## Ta in Im-3m, Nb_Ta at the (112) CTB, after sliding sideways from the ideal structure
RPBE on r2SCAN geometries results
remark: not checked against measurements
segregation energy (on the site nearest the fault plane, negative if bound): 0.048 eV
segregation energy (on the lowest site near the fault, negative if bound): -0.036 eV

## Hf substituting for one Si atom in the top layer of the Co/Si-terminated CoSi(100) surface
rev-vdW-DF2 results
remark: this method missed its lab check on pure metals
segregation energy (from the like site 4.4 Å deep, negative if this site is favored): -0.85 eV

## Au in Fm-3m, Ta substituting for Au at the unstable stacking fault for 1/6[11-2] slip on (111)
r2SCAN meta-GGA results
remark: not checked against measurements
segregation energy (on the site nearest the fault plane, negative if bound): 0.123 eV
segregation energy (on the lowest site near the fault, negative if bound): 0.011 eV
change in the fault energy per 1% of sites (estimated for a dilute random solution): 6.8 mJ/m²

## CdS in P63mc, Te on S's site at the I2 stacking fault on (0001), charge 0
r2SCAN meta-GGA results
remark: not checked against measurements
segregation energy (on the site nearest the fault plane, negative if bound): -0.026 eV
change in the fault energy per 1% of sites (estimated for a dilute random solution): -0.3 mJ/m²

## SiC in P6_3mc, one In atom replacing one Si atom at the (0001)-plane stacking fault SF(4,1), 4H polytype, Zhdanov numbers counted towards the Si face, charge -1
r2SCAN (VASP) results
remark: not checked against measurements; uncertain by about 0.005 eV from the potential step across the fault
segregation energy (on the site nearest the fault plane, negative if bound, from the bulk's hexagonal site, from the side of the polar fault on which the guest's energy is lower): 0.027 eV
segregation energy (on the lowest site near the fault, negative if bound, from the bulk's hexagonal site, from the side of the polar fault on which the guest's energy is lower): -0.069 eV

## Si in Fd-3m, Pb_Si at the ESF on the (111) plane, charge 0
PBEsol on rescaled r2SCAN geometries (VASP) results
remark: not checked against measurements
segregation energy (on the site nearest the fault plane, negative if bound): -0.003 eV
segregation energy (on the lowest site near the fault, negative if bound): -0.068 eV

## Sb in place of one Si atom in the top plane of the Si-terminated IrSi(011) surface, axes b < a < c
BEEF-vdW on rescaled rev-vdW-DF2 geometries results
remark: the same calculation in rev-vdW-DF2 missed its lab check on pure metals; reference state: a whole plane shifted sideways, so it may depend on the slab's size
segregation energy (from the like site 4.5 Å deep, negative if this site is favored): -1.73 eV

## Ge in Fd-3m, Se_Ge at the (111) CTB, charge 0
HSE06 on r2SCAN geometries (VASP) results
remark: not checked against measurements
segregation energy (on the site nearest the fault plane, negative if bound): -0.091 eV
segregation energy (on the lowest site near the fault, negative if bound): -0.195 eV

## GaAs in F-43m, copper interstitial at a coherent twin boundary (CTB) lying on (111), a rotation twin, charge +1
HSE06 on r2SCAN geometries (VASP) results
remark: not checked against measurements; uncertain by about 0.005 eV from the potential step across the fault
segregation energy (on the lowest site in the fault, negative if bound, from the side of the polar fault on which the guest's energy is lower): 0.039 eV

## W in Im-3m, Mo substituting for W at the unstable stacking fault for 1/2[1-11] slip on (110)
RPBE on r2SCAN geometries results
remark: not checked against measurements
segregation energy (on the site nearest the fault plane, negative if bound): -0.038 eV

## single Ru-for-Si substitution 0.6 Å beneath the terminating Ni layer of δ-Ni2Si(100), axes b < a < c
BEEF-vdW on rescaled rev-vdW-DF2 geometries results
remark: the same calculation in rev-vdW-DF2 missed its lab check on pure metals; reference state: metastable, as a structure with a displaced host atom lies lower
segregation energy (from the like site 3.5 Å deep, negative if this site is favored): -0.37 eV

## Ag in Fm-3m, Bi substituting for Ag at the unstable stacking fault for 1/6[11-2] slip on (111)
PBEsol on r2SCAN geometries results
remark: not checked against measurements
segregation energy (on the site nearest the fault plane, negative if bound): -0.126 eV

## InAs in F-43m, As vacancy at the (111) coherent twin boundary, a rotation twin, charge +1
r2SCAN meta-GGA results
remark: not checked against measurements; the reference site may not be converged
segregation energy (on the site nearest the fault plane, negative if bound, from the side of the polar fault on which the guest's energy is lower): -0.031 eV

## Ir in Fm-3m, Sn on Ir's site at the coherent twin boundary on (111)
RPBE on r2SCAN geometries results
remark: not checked against measurements
segregation energy (on the site nearest the fault plane, negative if bound): -0.098 eV
segregation energy (on the lowest site near the fault, negative if bound): -0.092 eV

## one Mg atom filling a monovacancy 2.2 Å beneath the Ti(0001) surface
RPBE on rescaled rev-vdW-DF2 geometries results
remark: the same calculation in rev-vdW-DF2 missed its lab check on pure metals; magnetic, but relaxed without spin; reference state: magnetic, but relaxed without spin
segregation energy (from the like site 4.5 Å deep, negative if this site is favored): 0.28 eV

## Pt in Fm-3m, Ta_Pt at the (111) CTB
RPBE on r2SCAN geometries results
remark: not checked against measurements; the reference site may not be converged
segregation energy (on the site nearest the fault plane, negative if bound): -0.038 eV
segregation energy (on the lowest site near the fault, negative if bound): -0.046 eV

## InN in P6_3mc, Al substituting for In at an IDB*-type inversion domain boundary on (10-10), charge 0
HSE06 on r2SCAN geometries results
remark: not checked against measurements
segregation energy (on the site nearest the fault plane, negative if bound): -0.061 eV
segregation energy (on the lowest site near the fault, negative if bound): -0.109 eV

## GaN in P63mc, B on Ga's site at the prismatic stacking fault on (11-20), with a shift of 1/2[1-101], charge 0
r2SCAN meta-GGA results
remark: not checked against measurements
segregation energy (on the site nearest the fault plane, negative if bound): -0.059 eV
segregation energy (on the lowest site near the fault, negative if bound): -0.280 eV

## InP in F-43m, substitutional Sb on the In sublattice at an anti-phase boundary on (110), after sliding sideways from the ideal structure, charge 0
r2SCAN meta-GGA results
remark: not checked against measurements; the reference site may not be converged
segregation energy (on the site nearest the fault plane, negative if bound): -0.496 eV

## BN in F-43m, Ca_B at the (111) CTB, a rotation twin, charge -1
r2SCAN meta-GGA results
remark: not checked against measurements
segregation energy (on the site nearest the fault plane, negative if bound, from the side of the polar fault on which the guest's energy is lower): -0.142 eV
segregation energy (on the lowest site near the fault, negative if bound, from the side of the polar fault on which the guest's energy is lower): -0.785 eV

## ZnO in P6_3mc, Mn_Zn at the (0001) I1 stacking fault, charge 0
PBEsol on r2SCAN geometries results
remark: not checked against measurements
segregation energy (on the site nearest the fault plane, negative if bound): -0.017 eV

## AlN in P6_3mc, Sn substituting for Al at an IDB*-type inversion domain boundary on (10-10), charge +1
r2SCAN meta-GGA results
remark: not checked against measurements
segregation energy (on the site nearest the fault plane, negative if bound): 0.157 eV
segregation energy (on the lowest site near the fault, negative if bound): -0.016 eV

## Rh in Fm-3m, Os substituting for Rh at an intrinsic stacking fault (ISF) on (111)
PBEsol on r2SCAN geometries results
remark: not checked against measurements
segregation energy (on the site nearest the fault plane, negative if bound): -0.059 eV

## substitutional I at the Ta site 0.8 Å below the Si-terminated TaSi2(10-12) surface, I relaxes off the site
BEEF-vdW on rescaled rev-vdW-DF2 geometries results
remark: the same calculation in rev-vdW-DF2 missed its lab check on pure metals; a host atom moved far off its site; reference state: metastable, as a structure with a displaced host atom lies lower
segregation energy (from the like site 4.2 Å deep, negative if this site is favored): -6.15 eV